Compound  Space group  System  Theory  Remark  Work function [eV]
AgCu3Al3  R3m  (11-20) surface, 4.1 Å film  DFT-PBEsol  doubtful: the cells may differ in a second way, such as a distortion that only some of them made, so their differences needn't come from the stated change  4.44